DFT results

Ru<sub>2</sub>Ti<sub>3</sub>W<sub>5</sub> in #123
functional: derived from r²SCAN and from the RPA on formation and cohesion (on r²SCAN's orbitals)
disagreement between the RPA's formation energy and the functional's: 0.05 eV per atom

Ga<sub>2</sub>PtS<sub>6</sub>Si in #31
functional: r²SCAN+rVV10
energy of formation: -0.69 eV/atom

Ca<sub>7</sub>O<sub>12</sub>Ru<sub>2</sub> in #155
functional: r2SCAN
volume: 13.0 Å³/atom

Bi<sub>2</sub>Ni<sub>2</sub>S<sub>5</sub> in #36
functional: r²SCAN+rVV10
volume: 19.7 Å³/atom

HgBe4Se5 in I-4
functional: r²SCAN+rVV10
energy of formation: -0.77 eV/atom

ordered Cs<sub>1.5</sub>Na<sub>0.5</sub>RuO<sub>4</sub> in #164
functional: r2SCAN
net moment: 0.00 μB/atom

hcp FeH in P63/mmc
functional: r2SCAN
energy of formation: 0.07 eV/atom

Ba<sub>2</sub>HfOS<sub>3</sub> in #12
functional: r2SCAN
volume: 24.5 Å³/atom

Cr<sub>3</sub>Ge<sub>3</sub>Ti<sub>2</sub>Zr in #38
functional: r2SCAN
volume: 15.8 Å³/atom

Au2ZrTiO5 in P-1
functional: r²SCAN+U
energy of formation: -2.31 eV/atom

LiMgNaS<sub>2</sub> in #156
functional: r²SCAN+rVV10
energy of formation: -1.53 eV/atom

vacancy-ordered double perovskite cesium tin(IV) bromide in #225
functional: G₀W₀@r²SCAN
theoretical excess of the least direct gap over the band gap by G0W0, before the exciton: 0.02 eV